Calculated properties

crystal; space group; case; method; remark; result
Cu2NCl; #5; -; PBEsol; -; minimum interatomic distance 1.828 Å
zinc-blende gallium monophosphide; #216; neutral H_i, supercell size: 32 atoms; PBE; -; maximum host-atom displacement 0.508 Å
nickel diarsenide; #225; -; RPBE; -; density of states within about 0.2 eV of the Fermi energy 0.319 states/eV per atom
ordered Cd0.75Zn0.25Se; #156; Al_Cd (site 1 of 3), 16.7% Al-doped; PBE+U; -; theoretical energy separation between the highest filled and lowest empty states 0.000 eV
In3AsSb2; #156; neutral V_Sb (site 2 of 2), supercell size: 24 atoms; PBEsol; -; "avg. 1NN radial relaxation around the defect (+ outward, − inward) -0.246 Å; maximum host-atom displacement 0.453 Å"
ordered Ge0.5Si2Sn0.5C2; #160; -; GFN1-xTB (tight binding); -; "elastic modulus C33 319.3 GPa; elastic modulus C44 58.70 GPa; polycrystalline Poisson's ratio ν (Hill average) 0.284; estimated Vickers hardness (empirical correlation) 11.40 GPa"
SrNbO3; #12; N_O (4-fold site), sublattice concentration 1/18; LDA; -; ΔE_sub 2.51 eV
ordered MgTe0.25Se0.75; #160; (11-20) surface plane, film thickness 8.7 Å; SCAN; doubtful: it includes the strain energy of another functional's geometry; surface formation energy 0.46 J m⁻²